Simulation summary

We ran r2SCAN + T-matrix and Boltzmann transport on an interstitial arsenic atom (As_i) in 3C-SiC (charge state +1, 2 unpaired electrons, free-carrier scattering neglected, defect concentration 1 × 10²⁰ cm⁻³, T = 300 K, RTA) (remark: this method missed its lab check on dopants that give free carriers; the defect's scattering is probably a little low; leaves out scattering by the defect's spin or reorientation; may not be converged in the phonon mesh) and found that its phonon frequency f_50 at 50% of the accumulated κph is 1.9 THz and its phonon mean free path Λ corresponding to a normalized cumulative thermal conductivity of 50% is 3100 nm.